Crystal	System	Functional	Remark	Ir-C distance in the transition state (breaking bond) [Å]	Magnitude of the transition state's imaginary frequency (rigid slab) [cm-1]	Net Bader charge on the adsorbate in the transition state [e]	Zero-point correction to the forward barrier [eV]
reaction Ir(hfac)(CO)<sub>2</sub>* → Ir(hfac)(CO)* + CO* on Ir(211) precovered with 7.7 O per nm²	1.82 nm² cell, hfac: hexafluoroacetylacetonate	rev-vdW-DF2	the barrier may be far too high, as the path may not begin at the reactant's lowest pose	2.23	81	-0.05	-0.04